First-principles data

Pd2PtZn9 [#2]
functional: r2SCAN
resistivity times mean free path along worst axis: 18.4 ×10⁻¹⁶ Ω m²

AuAs4 [P21/c]
functional: r2SCAN
resistivity times mean free path along worst axis: 40.3 ×10⁻¹⁶ Ω m²

LaScMg4 [#8]
functional: r2SCAN
resistivity times mean free path along worst axis: 48.9 ×10⁻¹⁶ Ω m²
spin polarisation of current: -11 %

Ti2PdC [#160]
functional: r2SCAN
resistivity times mean free path along worst axis: 17.0 ×10⁻¹⁶ Ω m²
spin polarisation of current: 1 %

Ni2MnFe3(PO4)6 [#146]
functional: r2SCAN+U
resistivity times mean free path along worst axis: 181 ×10⁻¹⁶ Ω m²
spin polarisation of current: 36 %

Ru2SiB2 [I4/mmm]
functional: r2SCAN
resistivity times mean free path along worst axis: 41.7 ×10⁻¹⁶ Ω m²

Sc2ZrAu4Zn2 [#38]
functional: r2SCAN
resistivity times mean free path along worst axis: 38.8 ×10⁻¹⁶ Ω m²

Hf4Co4Ge7 [I4/mmm]
functional: r2SCAN
resistivity times mean free path along worst axis: 42.0 ×10⁻¹⁶ Ω m²

ZnGa4 [#69]
functional: r2SCAN
resistivity times mean free path along worst axis: 6.71 ×10⁻¹⁶ Ω m²

HfZrMnRu [#99]
functional: r2SCAN
resistivity times mean free path along worst axis: 12.4 ×10⁻¹⁶ Ω m²
spin polarisation of current: 14 %

LaCuGeN [#129]
functional: r2SCAN
resistivity times mean free path along worst axis: 59.1 ×10⁻¹⁶ Ω m²

PrCoSi [#129]
functional: r2SCAN
resistivity times mean free path along worst axis: 68.6 ×10⁻¹⁶ Ω m²

La3Ge4Si2 [#12]
functional: r2SCAN
resistivity times mean free path along worst axis: 23.3 ×10⁻¹⁶ Ω m²

YScCTe [#164]
functional: r2SCAN
resistivity times mean free path along worst axis: 313 ×10⁻¹⁶ Ω m²

CaAgSn3 [Cmmm]
functional: r2SCAN
resistivity times mean free path along worst axis: 51.4 ×10⁻¹⁶ Ω m²

YMg14Si [Amm2]
functional: r2SCAN
resistivity times mean free path along worst axis: 26.2 ×10⁻¹⁶ Ω m²